LaYAl2O6 [P-3m1], in the LaScAl2O6 lattice by PBEsol -> harmonic average of the effective mass of holes over crystal directions 1.619 m_e
BiFeO3 [R3m] by PBEsol (remark: doubtful) -> harmonic average of the effective mass of holes over crystal directions 1.261 m_e
AlB3N4 [P3m1], under biaxial strain of +2% in the (11-20) plane by GFN1-xTB (tight binding) -> harmonic average of the effective mass of holes over crystal directions 2.322 m_e, strain-induced change in total energy 11.13 meV/atom, avg. in-plane stress (+ = tension) 11.85 GPa
Cu2ScAlO4 [C2/m], uniaxial [010] strain of -0.5% by r2SCAN (remark: doubtful) -> harmonic average of the effective mass of holes over crystal directions 5.291 m_e
BaB2S4 [Cc], under biaxial strain of +1.2% in the (100) plane by PBEsol+D3 -> harmonic average of the effective mass of holes over crystal directions 1.322 m_e, strain-induced change in total energy 1.643 meV/atom, avg. in-plane stress (+ = tension) 1.039 GPa
Cd2ZnCl6 [P-3m1] by PBE (remark: doubtful) -> harmonic average of the effective mass of holes over crystal directions 1.725 m_e
La2YAlO6 [P-6m2] by optB88-vdW (remark: doubtful) -> harmonic average of the effective mass of holes over crystal directions 2.322 m_e
LaTaO4 [Cmc21], +1.2% shear strain between [100] and [010] by PBE (remark: doubtful) -> harmonic average of the effective mass of holes over crystal directions 2.801 m_e
LaSi2NbO8 [I-4m2], under biaxial strain of +1.6% in the (100) plane by PBE -> harmonic average of the effective mass of holes over crystal directions 1.161 m_e
TaSbO5 [P2/m] by PBEsol -> harmonic average of the effective mass of holes over crystal directions 1.600 m_e, shear modulus (VRH average) 99.47 GPa, Hill-averaged Young's modulus 253.9 GPa
ScInGa2O6 [R3] by PBE (remark: doubtful) -> harmonic average of the effective mass of holes over crystal directions 1.964 m_e
Mg2GeSiO6 [R3] by PBE -> harmonic average of the effective mass of holes over crystal directions 2.259 m_e